Computed values

CHNH* → CH* + NH* on Cu(111) by r2SCAN+rVV10//rev-vdW-DF2 (remark: the same calculation in rev-vdW-DF2 missed its lab check) -> activation barrier from the adsorbed reactant 1.43 eV
scission of surface-bound CCC into surface-bound C2 and a carbon adatom on the Si termination of NiSi2(111) by rev-vdW-DF2 (remark: this method missed its lab check; the surface itself rearranges) -> activation barrier from the adsorbed reactant 1.62 eV
the reaction SiHF* → SiF* + H* on Ir(111) by r2SCAN+rVV10//rev-vdW-DF2 (remark: the same calculation in rev-vdW-DF2 missed its lab check; the saddle is mainly another motion than the bond's breaking) -> activation barrier from the adsorbed reactant 0.03 eV
surface dissociation step CH3C(CH2)OH* + * → CH3C(CH)OH* + H* on Al/Rh-terminated RhAl(110) by rev-vdW-DF2 (remark: this method missed its lab check) -> activation barrier from the adsorbed reactant 0.46 eV, energy of the transition state relative to the gas-phase reactant -0.64 eV